First-principles data

Task: estimate the PBEsol result for Ni$_{\mathrm{Cu}}^{0}$ in Al8 Cu2 Ni3 Rh3 [P4/mmm] (32-atom cell, from the pure elements).
Answer: formation energy -0.9 eV

Q: What does OFR2 give for Ta$_{\mathrm{Nb}}$ in Ir2 Nb1 Rh1 [P4/mmm] (12.5% Ta)?
A: The density of states within about 0.4 eV of the Fermi level is 0.467 states/eV per atom.

Q: What does r2SCAN+SOC give for a neutral Pd vacancy (site 3 of 4) in CaZr2Pd9 [P4/mmm] (24-atom cell)?
A: The density of states within about 0.4 eV of the Fermi level is 0.306 states/eV per atom.

Task: estimate the vdW-DF-C09 result for the (110) surface of Zr4ZnIn [C2/m] (14.5 Å film) (remark: doubtful: it includes the strain energy of another functional's geometry).
Answer: surface energy 1.9 J/m2

Task: estimate the LDA result for the Pb2 S1 Se3 Sn2(110) surface [P4mm] (9.0 Å film).
Answer: ionization energy 4.5 eV

Task: estimate the OFR2 result for Ge$_{\mathrm{B}}$ (site 2 of 6) in Al1 B6 N4 P3 [R3m] (16.7% Ge).
Answer: theoretical gap between filled and empty levels 0.000 eV

Q: What does PBEsol give for a neutral O vacancy (5-fold site) in Ba2CuTeO6 [I4/mmm] (30-atom cell)?
A: The density of states within about 0.4 eV of the Fermi level is 0.179 states/eV per atom, the spin polarisation near the Fermi level is -28.47 %, the net spin moment of the cell is 1.438 μB and the largest spin moment on one atom is 0.423 μB.

Task: estimate the HSE06 result for LaTi3O7 [P21/m] (remark: doubtful: the average over energy may be far from the value at the Fermi level itself, and can even change the other way).
Answer: density of states within about 0.4 eV of the Fermi level 0.065 states/eV per atom

Q: What does PBEsol give for vanadium incorporated on the Al sublattice in chalcopyrite silver aluminum sulfide [I$\bar{4}$2d] (1 in 8)?
A: The substitution energy is 1.4 eV.

Task: estimate the rVV10 result for an atomically thin sheet of Bi2 O4 Sr1 [R$\bar{3}$m] (1 layer).
Answer: ionization energy 4.7 eV

Q: What does r2SCAN+SOC give for the Ag1 Mo5(100) surface [C2/m] (7.7 Å film)?
A: The work function is 3.9 eV.

Task: estimate the HSE12s+SOC result for the Bi1 Lu1 O6 Sr2(010) surface [P2$_1$/c] (5.9 Å film).
Answer: theoretical smallest direct gap 2.930 eV